DFT results

Calculations on the (001) facet of Sn1 Ta8 in I4/mmm with DFT-r2SCAN yield a r2SCAN-calculated energy of nondissociative adsorption of H2O of -0.95 eV. Calculations on the (0001) facet of C3 Ti2 Zr2 in R-3m with DFT-r2SCAN yield a r2SCAN-calculated energy of nondissociative adsorption of H2O of -0.71 eV. Calculations on the (101) facet of Ge1 Ti2 in I4/mcm with DFT-r2SCAN yield a r2SCAN-calculated energy of nondissociative adsorption of H2O of -1.15 eV. With DFT-r2SCAN, we obtain for the (102) facet of B1 Ge1 Ta4 in P4/mcc a r2SCAN-calculated energy of nondissociative adsorption of H2O of -1.23 eV.